First-principles data

r2SCAN+U run on monoclinic BaMgCrF7(1 0 -1) surface in P21/c finished: surface energy γ = 0.63 J m-2
r2SCAN+rVV10 run on orthorhombic Sc5Rh4Si6(0 1 3) surface in Immm finished: surface energy γ = 2.01 J m-2
r2SCAN+rVV10 run on tetragonal MgHg4S5(1 3 2) surface in I-4 finished: surface energy γ = 0.45 J m-2
r2SCAN run on orthorhombic Sc2HfSe4(0 1 0) surface in Cmmm finished: surface energy γ = 0.45 J m-2
r2SCAN run on cubic ScRuZn2(3 1 1) surface in Fm-3m (remark: perhaps lowered by a distortion) finished: surface energy γ = 1.33 J m-2
r2SCAN run on Rb2GeS3 in C2/m, (001) surface finished: surface energy γ = 0.21 J m-2
r2SCAN run on orthorhombic CaCo2O4(1 1 1) surface in Pnma, spin-unpolarized finished: surface energy γ = 2.12 J m-2
r2SCAN run on monoclinic Ba3Ti3O8(1 0 -1) surface in C2/m finished: surface energy γ = 0.87 J m-2
r2SCAN run on orthorhombic SrIrIn4(2 1 1) surface in Pmma finished: surface energy γ = 0.85 J m-2
r2SCAN+rVV10 run on CIF3 in Cmce, (021) surface finished: surface energy γ = 0.10 J m-2
r2SCAN+rVV10 run on tetragonal YAgTe2(1 0 0) surface in P-421m finished: surface energy γ = 0.61 J m-2
r2SCAN+rVV10 run on orthorhombic CsNdZnTe3(0 1 0) surface in Cmcm finished: surface energy γ = 0.29 J m-2